formula	space group	case	theory	remark	result
cubic perovskite potassium nickel trifluoride	No. 221	+1.5% biaxial strain in the (001) plane	PBEsol+U	not the ground state	net magnetic moment μ 0.40 μ_B/atom
Bi2CSe	No. 8	-	r²SCAN	-	mean density of states in a window of roughly ±0.2 eV centred on E_F 0.093 states/eV per atom
CoAg	P-6m2	-3.6% uniaxial strain along [1-100]	LDA	-	mean density of states in a window of roughly ±0.2 eV centred on E_F 1.292 states/eV per atom; mean Fermi speed 2.725 10⁵ m/s; spin polarization around the Fermi energy -76.09 %; maximum atom-resolved spin moment 1.665 μB
lead zirconate	No. 87	on the lattice of PbTiO3	PBE	-	average nearest-neighbor distance 2.030 Å; average distance from the Zr site to its 4 nearest neighbors 1.990 Å